non-crystalline In-Ga oxide of metal composition In:Ga = 3:1, nearest metal to an H on metal at an O vacancy holding one H (charge +1)
functional: LAK ΔSCF on r²SCAN geometries
remark: not checked against measurements; a learned potential made the glass
Ga 2p XPS BE shift variability between sites where the probed atom is Ga (1 SD, n = 7): 0.21 eV

non-crystalline Ga-Zn oxide of metal composition Ga:Zn = 5:1, nearest metal to an H on metal at interstitial H (charge -1)
functional: r²SCAN ΔSCF
remark: not checked against measurements; a learned potential made the glass; some sites include a lasting rearrangement of the glass; most sites probably have a lower form
Ga 2p XPS BE shift variability between sites where the probed atom is Ga (1 SD, n = 7): 0.27 eV

a-InGaZnO4 at a low density of 5.24 g/cm³, nearest metal to an H on metal at an O vacancy holding two H (charge +2)
functional: HSE06 ΔSCF on r²SCAN geometries
remark: not checked against measurements; a learned potential made the glass; some sites include a lasting rearrangement of the glass
Ga 2p XPS BE shift variability between sites where the probed atom is Ga (1 SD, n = 6): 0.11 eV

amorphous In-Ga-Zn-O (In:Ga:Zn = 2:1:1), metal with a share of the trapped electrons at interstitial H (charge -1; with two electrons trapped on metals)
functional: LAK ΔSCF on r²SCAN geometries
remark: not checked against measurements; a learned potential made the glass; some sites may ionize in a larger cell; some sites aren't minima in HSE06; most sites include a lasting rearrangement of the glass; most sites are probably less stable than at charge +1
Ga 2p XPS BE shift variability between sites where the probed atom is Ga (1 SD, n = 5): 0.28 eV

amorphous In-Ga oxide (In:Ga = 1:2), nearest metal to an H on metal at interstitial H (charge -1)
functional: r²SCAN ΔSCF
remark: not checked against measurements; a learned potential made the glass; some sites include a lasting rearrangement of the glass; most sites probably have a lower form
Ga 2p XPS BE shift variability between sites where the probed atom is Ga (1 SD, n = 4): 0.27 eV
In 3d XPS BE shift variability between sites where the probed atom is In (1 SD, n = 4): 0.43 eV

amorphous In-Ga-Zn oxide (In:Ga:Zn = 1:3:6), nearest metal to an H on metal at an O vacancy holding two H (charge +2)
functional: r²SCAN ΔSCF
remark: not checked against measurements; a learned potential made the glass; some sites aren't minima in HSE06; some sites include a lasting rearrangement of the glass
Ga 2p XPS BE shift variability between sites where the probed atom is Ga (1 SD, n = 4): 0.22 eV

amorphous In-Ga-Zn-O (In:Ga:Zn = 3:1:2), metal atom (of those within 4 Å) whose 1s level changes most at interstitial H (charge +1)
functional: LAK ΔSCF on r²SCAN geometries
remark: not checked against measurements; a learned potential made the glass; some sites aren't minima in HSE06; some sites include a lasting rearrangement of the glass
Ga 2p XPS BE shift variability between sites where the probed atom is Ga (1 SD, n = 6): 0.39 eV
In 3d XPS BE shift variability between sites where the probed atom is In (1 SD, n = 10): 0.23 eV

non-crystalline Ga-Zn oxide of metal composition Ga:Zn = 1:2, metal atom (of those within 4 Å) whose 1s level changes most at interstitial H (charge +1)
functional: LAK ΔSCF on r²SCAN geometries
remark: not checked against measurements; a learned potential made the glass; most sites include a lasting rearrangement of the glass
Ga 2p XPS BE shift variability between sites where the probed atom is Ga (1 SD, n = 5): 0.28 eV

amorphous In-Ga-Zn-O (In:Ga:Zn = 1:4:1), metal atom (of those within 4 Å) whose 1s level changes most at an O vacancy (charge +2)
functional: LAK ΔSCF on r²SCAN geometries
remark: not checked against measurements; a learned potential made the glass; some sites include a lasting rearrangement of the glass
Ga 2p XPS BE shift variability between sites where the probed atom is Ga (1 SD, n = 6): 0.29 eV

amorphous In-Ga-Zn-O (In:Ga:Zn = 4:1:1), metal with a share of the trapped electrons at an O vacancy holding one H (charge -1; with two electrons trapped on metals)
functional: LAK ΔSCF on r²SCAN geometries
remark: not checked against measurements; a learned potential made the glass; some sites may ionize in a larger cell; some sites aren't minima in HSE06; some sites include a lasting rearrangement of the glass; most sites are probably less stable than at charge +1
Ga 2p XPS BE shift variability between sites where the probed atom is Ga (1 SD, n = 4): 0.26 eV

amorphous In-Ga-Zn oxide (In:Ga:Zn = 2:3:1), metal atom (of those within 4 Å) whose 1s level changes most at interstitial H (charge +1)
functional: r²SCAN ΔSCF
remark: not checked against measurements; a learned potential made the glass
Ga 2p XPS BE shift variability between sites where the probed atom is Ga (1 SD, n = 5): 0.27 eV

amorphous In-Ga oxide (In:Ga = 2:1), metal atom (of those within 4 Å) whose 1s level changes most at an O vacancy (charge +2)
functional: HSE06 ΔSCF on r²SCAN geometries
remark: not checked against measurements; a learned potential made the glass; some sites aren't minima in HSE06; some sites include a lasting rearrangement of the glass
Ga 2p XPS BE shift variability between sites where the probed atom is Ga (1 SD, n = 4): 0.38 eV

non-crystalline Ga-Zn oxide of metal composition Ga:Zn = 1:1, metal with a share of the trapped electrons at an O vacancy holding one H (charge -1; with two electrons trapped on metals)
functional: LAK ΔSCF on r²SCAN geometries
remark: not checked against measurements; a learned potential made the glass; most sites are probably less stable than at charge +1
Ga 2p XPS BE shift variability between sites where the probed atom is Ga (1 SD, n = 8): 0.29 eV
Zn 2p XPS BE shift variability between sites where the probed atom is Zn (1 SD, n = 4): 0.42 eV

non-crystalline Ga-Zn oxide of metal composition Ga:Zn = 2:1, nearest metal to an H on metal at an O vacancy holding one H (charge -1; with two electrons trapped on metals)
functional: LAK ΔSCF on r²SCAN geometries
remark: not checked against measurements; a learned potential made the glass; most sites are probably less stable than at charge +1
Ga 2p XPS BE shift variability between sites where the probed atom is Ga (1 SD, n = 4): 0.42 eV

amorphous In-Ga-Zn oxide (In:Ga:Zn = 1:2:1), nearest metal to an H on metal at an O vacancy holding one H (charge +1)
functional: r²SCAN ΔSCF
remark: not checked against measurements; a learned potential made the glass; some sites include a lasting rearrangement of the glass
Ga 2p XPS BE shift variability between sites where the probed atom is Ga (1 SD, n = 8): 0.16 eV

amorphous In-Ga-Zn oxide (In:Ga:Zn = 1:1:2), nearest metal to an H on metal at an O vacancy holding one H (charge +1)
functional: r²SCAN ΔSCF
remark: not checked against measurements; a learned potential made the glass; some sites include a lasting rearrangement of the glass
Ga 2p XPS BE shift variability between sites where the probed atom is Ga (1 SD, n = 5): 0.22 eV
Zn 2p XPS BE shift variability between sites where the probed atom is Zn (1 SD, n = 9): 0.25 eV